Ir in place of one Al atom 5.8 Å below the Al-terminated RuAl(100) surface by rev-vdW-DF2 -> vertical offset of Ir above the highest atoms of the clean substrate -5.77 angstrom, off-centre displacement of the iridium atom 0.02 angstrom, nearest-neighbor Ir–Ru distance 2.60 angstrom, nearest-neighbor Ir–Al distance 2.97 angstrom, partial charge on Ir from Bader analysis -0.47 e, Δr_max (host atoms) 0.06 angstrom
Ir substituting for one Co atom in the outermost layer of the ferromagnetic Co(0001) surface by rev-vdW-DF2 -> vertical offset of Ir above the highest atoms of the clean substrate 0.10 angstrom, off-centre displacement of the iridium atom 0.10 angstrom, nearest-neighbor Ir–Co distance 2.51 angstrom, partial charge on Ir from Bader analysis -0.60 e, slab magnetic moment change -0.8 Bohr magnetons, Δr_max (host atoms) 0.04 angstrom
single Ir-for-W substitution 1.2 Å under the terminating Si plane of tetragonal WSi2(112) by rev-vdW-DF2 -> vertical offset of Ir above the highest atoms of the clean substrate -1.41 angstrom, off-centre displacement of the iridium atom 0.20 angstrom, nearest-neighbor Ir–Si distance 2.46 angstrom, partial charge on Ir from Bader analysis -1.38 e, Δr_max (host atoms) 0.24 angstrom